First-principles data

Si (space group Fd-3m), Rh on Si's site at the 90° Shockley partial, Burgers vector 1/6⟨112⟩, line along ⟨110⟩, glide plane (111), core structure: glide set, with the double-period reconstruction, one defect per 15.4 Å of line | HSE06 on r2SCAN geometries (remark: the same calculation in r2SCAN missed its lab check) | binding energy to the dislocation (positive if they attract, Fermi level at mid-gap, charge -1 at the core and +1 in the bulk) 0.99 eV | binding energy to the dislocation (positive if they attract, charge 0) 0.72 eV | binding energy to the dislocation (positive if they attract, charge -1) 1.31 eV
second intermediate in the aqueous cleavage of the Si-O bond of Si(OSi(OH)3)(OH)2-OSi(OH)3 (a cluster model of SiO2) by HF2⁻, 3 further explicit waters, etchant at 1 mol/L, associative path; at this point: adduct | B3LYP-D4/C-PCM | Si-O distance (bond to the leaving group) 1.919 Å | Si-F distance (new bond) 1.694 Å | angle between the new bond and the bond to the leaving group 177 degrees
breakup of the free negative ion SbOF₂⁻ into SbOF and F⁻ fragments | ωB97M-V//ωB97X-D3(BJ) (remark: not checked against measurements) | dissociation energy at 0 K 3.55 eV
tetragonal (P42/nmc) ZrO2 with La on 3.12% of the cation sites and F on 1.56% of the anion sites, stress-free, one quasi-random Zr31LaO63F cell | DFT (PBEsol) (remark: not checked against measurements) | computed band gap (counting any defect levels) 3.94 eV
non-polar orthorhombic (Pbcn) HfO2 with uncompensated vacancies on 6.25% of the O sites, stress-free, Hf32O60 cell | r2SCAN meta-GGA (remark: not checked against measurements) | shortest edge of the pseudocubic cell 4.932 Å | middle edge of the pseudocubic cell 5.181 Å | longest edge of the pseudocubic cell 5.665 Å
antipolar orthorhombic (Pbca) HfO2, clamped to the polar phase's (111) plane at +2% biaxial strain, in its own lowest orientation | DFT (PBEsol) (remark: not checked against measurements) | energy relative to the polar Pca21 film -6.8 meV per formula unit
three-Ga-backed N dangling-bond trap near the Si₃N₄-on-GaN(11̄00) interface, 1.0 Å into the GaN from interface 2, total charge 0, reaction: N• + H2 → N-H + H | RPBE (remark: one path at one site in one model; the start was held apart, and is no minimum; not checked against measurements) | reaction energy (final less initial state) -0.86 eV
regular O site near the interface between amorphous In₃GaZn₂O₈ and amorphous Al₂O₃ on top of it, 2.3 Å into the amorphous In3GaZn2O8 from interface 1, total charge +1, reaction: O-H → H on another O, sought towards the channel's middle | HISS (remark: one path at one site in one model; an end point may not be fully relaxed; not checked against measurements) | reverse barrier 0.94 eV
wurtzite-type ZnO with lithium substituted on 8.33% and gallium on 8.33% of the cation sites, 0 GPa, Zn₄₀Li₄Ga₄O₄₈ quasirandom supercell, single configuration | r2SCAN+rVV10 (remark: this method missed its lab check) | optical permittivity perpendicular to c 4.20 | optical permittivity along c 4.26
Si0.5Ge0.5(100)-(2×1), with one H on each dimer atom, band of the antisymmetric Mo-O stretch of O bonded to Mo (one mode per cell) at the reacting site after the step Si-H* + MoO2Cl2 → Si-MoO2Cl* + HCl, 1.2 nm² cell | r2SCAN+rVV10 (remark: not checked against measurements; this method's intensities are noisy on Si and Ge, and weak ones by twofold or more; one random arrangement of the alloy; the product may have lower forms) | infrared intensity (per cell, field normal to the surface) 13 km/mol
a-Al₂O₃, reaction Al-O + CH3OH → Al-OCH3 + H-O of one molecule with one Al-O bond, min. found across such bonds | PBE0-D3(BJ) on r2SCAN+rVV10 geometries (remark: barely checked against measurements; a learned potential made the glass; probably about 0.2 eV too low, to judge by coupled cluster on molecules; the search is unsure in glasses with a metal; the molecule may have easier ways to react; the attacked bond doesn't fully break; a higher saddle may lie on the way) | transition-state energy (relative to the free gas and the empty glass) 1.03 eV
4H-SiC (space group No. 186), Mn_{Si} center, at a hexagonal (h) Si lattice site, total spin moment 2 μB in the +1 charge state and 3 μB in the 0 charge state | DD-r2SCAN (remark: such values missed their lab check) | vertical emission energy if radiative (electron capture at charge +1) 1.92 eV | vertical photoionization energy (electron release from charge 0) 2.67 eV | vertical emission energy if radiative (hole capture at charge 0) 0.83 eV | vertical photoionization energy (hole release from charge +1) 1.58 eV
bare CoSi₂(111) slab whose topmost trilayer is Si–Co–Si, surface Si atom (bonded to 3 Co and Si, and to N of the adsorbate; 0.1 Å above the adsorbate-free surface's top heavy atom) beside reacted SiH(NMe2)3 (split into C6H18N3Si (on Co and Si) and H (on Co)), 0.91 nm⁻² coverage | RPBE ΔSCF on r2SCAN+rVV10 geometries (remark: its lab check passed, but had no case like this; other products may be lower) | core-level Si 2p3/2 binding energy (from the Fermi level, calibrated to one measured line) 99.66 eV | core-level Si 2p3/2 binding-energy shift (relative to the substrate's own line) 0.17 eV
amorphous InGaZnO_x (In/Ga/Zn molar ratio 4/1/1), O atom (bonded to 4 In at 2.09 to 2.46 Å), no defects, quench #3 | r2SCAN with semicore states (remark: such values missed their lab check; a learned potential made the glass) | quadrupole coupling C_Q of ¹⁷O 3.65 MHz
aqueous hydrolysis of the germanium model compound GeH(OH)₂-GeH₃ at the Ge-Ge bond, adduct-free direct route in pure H₂O, 3 explicit waters in addition to the reactants | ωB97M-V/C-PCM//B3LYP-D4 (remark: this method missed its lab check; ωB97M-V's barriers for Ge and SiGe are far above those from measured etch rates) | Gibbs energy barrier at 25 °C (largest rise from the reactants or any minimum reached first) 149.4 kJ/mol | log10 of the Eyring rate per bond in s⁻¹ (25 °C, in pure water) -13.4
a free-standing (112) film of 6 cation layers cut from anatase (I41/amd) TiO2, with 1 × (O replaced by NH) on each face per 29 Å² cell | one-shot HSE06 on r2SCAN+rVV10 orbitals and geometries (remark: this method missed its lab check; sensitive to the arrangement of H; the k-mesh can miss a band edge) | ionisation energy (from the bulk band edge, mean of both faces) 7.88 eV